Calculated properties

Within a collision-limit estimate on PBE0-D3(BJ), the gas-phase reaction In(iPrCp) → In + iPrCp (remark: not checked against measurements; spin-orbit coupling is treated only roughly) is found to have an upper-limit estimate of log10(k$_∞$ / s⁻¹) at T = 200 °C of -15.4, an upper-limit estimate of log10(k$_∞$ / s⁻¹) at T = 300 °C of -9.8 and an upper-limit estimate of log10(k$_∞$ / s⁻¹) at T = 400 °C of -5.8.
the gas-phase reaction BiCl2(OtBu) → BiCl2 + OtBu was studied in a collision-limit estimate on ωB97M-V//PBE0-D3(BJ) (remark: not checked against measurements), where its upper-limit estimate of log10(k$_∞$ / s⁻¹) at T = 200 °C equals -8.1, its upper-limit estimate of log10(k$_∞$ / s⁻¹) at T = 300 °C equals -3.3 and its upper-limit estimate of log10(k$_∞$ / s⁻¹) at T = 400 °C equals 0.1.
the gas-phase reaction [Zn(OEt)2]2 → 2 Zn(OEt)2 was studied in a collision-limit estimate on r2SCAN-D4//PBE0-D3(BJ) (remark: not checked against measurements), where its upper-limit estimate of log10(k$_∞$ / s⁻¹) at T = 200 °C equals 1.5, its upper-limit estimate of log10(k$_∞$ / s⁻¹) at T = 300 °C equals 4.6 and its upper-limit estimate of log10(k$_∞$ / s⁻¹) at T = 400 °C equals 6.8.
the gas-phase reaction Cu(acac)(NCMe) → Cu(acac) + MeCN (NCMe: acetonitrile, acac: acetylacetonato) was studied in a collision-limit estimate on r2SCAN-D4//PBE0-D3(BJ) (remark: not checked against measurements), where its upper-limit estimate of log10(k$_∞$ / s⁻¹) at T = 200 °C equals 0.3, its upper-limit estimate of log10(k$_∞$ / s⁻¹) at T = 300 °C equals 3.1 and its upper-limit estimate of log10(k$_∞$ / s⁻¹) at T = 400 °C equals 5.1.